{"formula": "Nb₂B₃", "sg": "Imm2", "xc": "DFT (r2SCAN)", "formation energy [eV per atom]": -0.59}
{"formula": "RbAgPo", "sg": "P4/nmm", "xc": "SOGGA", "formation energy [eV per atom]": -0.41}
{"formula": "Sc2AsTe", "sg": "R-3m", "xc": "DFT (r2SCAN)", "formation energy [eV per atom]": -1.53}
{"formula": "Sn₃ZnSSe₃", "sg": "R3m", "xc": "vdW-DF2", "remark": "doubtful: it relaxed to a cell whose proportions differ from the given one's by over 8%", "formation energy [eV per atom]": -0.51}
{"formula": "ordered Cs₀.₇₅Rb₁.₂₅Te", "sg": "Pm", "xc": "SCAN", "remark": "doubtful: it includes the strain energy of another functional's geometry", "formation energy [eV per atom]": -1.16}
{"formula": "Al₃BN₃P", "sg": "P3m1", "xc": "DFT (LDA)", "formation energy [eV per atom]": -1.32}
{"formula": "Cs₂NaTaSe₄", "sg": "I4̄2m", "xc": "optB88-vdW", "formation energy [eV per atom]": -1.18}
{"formula": "SrZnIn₂Sn", "sg": "I4mm", "xc": "DFT (r2SCAN)", "formation energy [eV per atom]": -0.40}
{"formula": "Mg₃TiPd₄", "sg": "P4/mmm", "xc": "DFT (PBEsol)", "formation energy [eV per atom]": -0.66}
{"formula": "Sn₂PbSiO₈", "sg": "Imm2", "xc": "DFT (PBEsol)", "formation energy [eV per atom]": -1.68}
{"formula": "KS₈", "sg": "I4/mmm", "xc": "MACE-MPA-0 (machine-learned potential)", "formation energy [eV per atom]": -0.16}
{"formula": "InB₂N₂P", "sg": "P3m1", "xc": "DFT (LDA)", "formation energy [eV per atom]": -0.03}